rev-vdW-DF2 predicts that the band of the antisymmetric C-H stretch of CH3 bonded to Si (4 modes per cell) at the reacting site before the step O-H* + SiMe3(NMe2) → O-SiMe3* + HNMe2 on α-cristobalite SiO<sub>2</sub>(101) surface with 2.4 trimethylsiloxy and 2.4 OH groups per nm² (1.6 nm² cell) (remark: not checked against measurements; one of several forms of this termination) has an IR intensity per cell from the dynamic dipole normal to the surface of 6.5 km/mol.